Computed values

crystal & symmetry & case & functional & result \\
\hline
BiAsS$_{3}$ & Pnma, no. 62 & (001) slab, thickness t = 13.0 Å & hybrid DFT (HSE06) & surface energy 0.1 J/m2 \\
Ge$_{5}$Si$_{2}$C & Pm, no. 6 & $\mathrm{Al_{Ge}}$ center (site 4 of 5), 2.5% Al substitution & DFT (r2SCAN) & lattice constant a 6.533 Å; lattice constant b 3.781 Å; lattice constant c 6.599 Å; mean distance from the doped site to its 4 nearest neighbours 2.402 Å; change in volume per atom 0.131 % \\